* gas-phase reaction HfEt(NMe2)3 → Hf(NMe2)3 + Et: a collision-limit estimate on ωB97M-V//PBE0-D3(BJ) (remark: not checked against measurements) log10 of an upper bound on the high-pressure rate constant in s⁻¹ (200 °C) -15.3, log10 of an upper bound on the high-pressure rate constant in s⁻¹ (300 °C) -9.3, log10 of an upper bound on the high-pressure rate constant in s⁻¹ (400 °C) -5.0
* substitutional In at the Nb site 3.3 Å below the Si-terminated NbSi2(10-12) surface: RPBE on rescaled rev-vdW-DF2 geometries (remark: the same calculation in rev-vdW-DF2 missed its lab check on pure metals) substitution energy (In taken from gaseous InH3 minus 3/2 H2, Nb returned to solid Nb) 2.20 eV, segregation energy (from the like site 4.1 Å deep, negative if this site is favored) -0.34 eV